1. N on As's site with added H near the interface of Al2O3 on As-terminated In0.5Ga0.5As(001), distance from interface 1 3.8 Å, within In<sub>0.5</sub>Ga<sub>0.5</sub>As, upper (001) face ending in As and adjoining Al<sub>2</sub>O<sub>3</sub>: TASK (remark: one site in one model; a metastable level in HSE06; includes a wider rearrangement of the stack; the same calculation in HSE06 missed its lab check) 0/-1 trap level above the In<sub>0.5</sub>Ga<sub>0.5</sub>As valence band edge 0.73 eV
2. V_In near the interface of coherently strained In<sub>0.5</sub>Ga<sub>0.5</sub>As on InP(001), in the InP, 0.8 Å away from interface 1, site bonded to 2 arsenic and 2 phosphorus atoms: TASK (remark: one site in one model; one charge is only metastable; the defect moves or rebonds away from this site; the same calculation in HSE06 missed its lab check) +3/+2 trap level above the In<sub>0.5</sub>Ga<sub>0.5</sub>As valence band edge -0.01 eV
3. V_As near the interface of coherently strained In<sub>0.5</sub>Al<sub>0.5</sub>As on In<sub>0.5</sub>Ga<sub>0.5</sub>As(001), in the In<sub>0.5</sub>Ga<sub>0.5</sub>As, 3.7 Å away from interface 1, site bonded to 2 gallium and 2 indium atoms: TASK (remark: one site in one model; one charge is only metastable; the defect moves or rebonds away from this site; not converged with the cell's size; the same calculation in HSE06 missed its lab check) -1/-3 trap level above the In<sub>0.5</sub>Ga<sub>0.5</sub>As valence band edge 1.06 eV, -2/-3 trap level above the In<sub>0.5</sub>Ga<sub>0.5</sub>As valence band edge 0.98 eV